DFT results

r2SCAN+rVV10 run on a-HfO2 with a surface OH coverage of 6.7 per nm², tris(cyclopentadienyl)lanthanum adsorbed on a full inhibitor layer of aniline (bound by aniline + OH* → C6H6N* + H2O; 4.2 per nm²), surface cell area 1.19 nm² (remark: one patch of a glass that a learned potential made) finished: shortest distance from the molecule's La to an inhibitor's C = 3.22 Å, height of the precursor La atom above the topmost heavy atom of the undisturbed layer = 0.6 Å, net Bader charge of the adsorbed molecule = -0.03 e
transition-state theory on rev-vdW-DF2//r2SCAN+rVV10 run on bare Co(0001), reaction [C4H9O3P]H* + MoCl5 → [C4H9O3P]MoCl4* + HCl at a full inhibitor layer of butylphosphonic acid (bound by BuPO3H2 → PC4H10O3* + ½ H2; 5.4 per nm²), 1.47 nm² cell, gas at 10 Pa (remark: not checked against measurements; from a constrained structure, not a true saddle; the adsorbed precursor is ionized, so this holds only at about one per cell; the final products' energy is unknown; with estimated vibrations) finished: lg(r_net / s⁻¹) per site, competing pathways excluded, T = 250 °C = -44.9, lg(r_net / s⁻¹) per site, competing pathways excluded, T = 400 °C = -35.1, lg(r_net / s⁻¹) per site, competing pathways excluded, T = 550 °C = -28.8
transition-state theory on rev-vdW-DF2//r2SCAN+rVV10 run on clean ruthenium (10-10) surface, tetrakis(dimethylamido)hafnium adsorbed, 0.92 nm² periodic slab, gas held at 10 Pa (remark: this method missed its lab check on desorption; crowded by its periodic images; its electronic state is in doubt; r2SCAN+rVV10's magnetism here may be an artefact) finished: log10 of the equilibrium fractional coverage of the molecular (non-dissociated) precursor state at 250 °C, ignoring its reactions = 0.0
transition-state theory on rev-vdW-DF2//r2SCAN+rVV10 run on clean tungsten (110) surface, HfCl4 adsorbed on a full inhibitor layer of phenylphosphonic acid (bound by PhPO3H2 → PC6H6O3* + ½ H2; 2.0 per nm²), surface cell area 1.48 nm² (remark: not checked against measurements; with estimated vibrations) finished: Arrhenius activation energy of molecular desorption at 250 °C = 1.08 eV, log10 of the molecular desorption rate constant in s⁻¹ at 150 °C = 5.4, log10 of the molecular desorption rate constant in s⁻¹ at 250 °C = 7.9, log10 of the molecular desorption rate constant in s⁻¹ at 350 °C = 9.5
r2SCAN+rVV10 run on pristine cubic TaN(100), distorted, HfCl4 adsorbed on a full inhibitor layer of acetic acid (bound by AcOH → C2H3O2* + ½ H2; 5.2 per nm²), surface cell area 1.54 nm² (remark: not checked against measurements; its electronic state is in doubt; the ideal slab's distortion is peculiar to this cell) finished: molecular adsorption energy (negative if bound) = -0.36 eV
rev-vdW-DF2//r2SCAN+rVV10 run on clean molybdenum (110) surface, reaction [C4H9S]* + InCp → C5H5* + [C4H9S]In (InCp = (cyclopentadienyl)indium) at a full inhibitor layer of butanethiol (bound by BuSH → C4H9S* + ½ H2; 5.9 per nm²), less one molecule per cell,, surface cell area 1.54 nm² (remark: not checked against measurements; from a constrained structure, not a true saddle) finished: transition-state energy relative to the separated reactants = 0.28 eV, activation energy from the adsorbed state = 0.60 eV
transition-state theory on r2SCAN+rVV10 run on a-Al2O3 with a surface OH coverage of 7.2 per nm², reaction SiHCl3 → SiHCl2* + Cl* (with one of the surface's OH pulled off it and onto the Si, so that the unit has no bond to the surface), 1.11 nm² periodic slab, gas held at 10 Pa (remark: this method missed its lab check on sticking probabilities; a higher saddle may lie on the way; includes a surface proton's move; one patch of a glass that a learned potential made; other bonds change too; the slab has a lower form; with estimated vibrations) finished: log10(ν / s⁻¹) of the reaction out of the adsorbed state at 250 °C = 12.9
optB88-vdW//r2SCAN+rVV10 run on clean copper (111) surface, triisobutylaluminium adsorbed on a full inhibitor layer of aniline (bound by aniline → C6H6N* + ½ H2; 5.4 per nm²), less one molecule per cell,, surface cell area 1.48 nm² (remark: not checked against measurements) finished: molecular adsorption energy (negative if bound) = -0.96 eV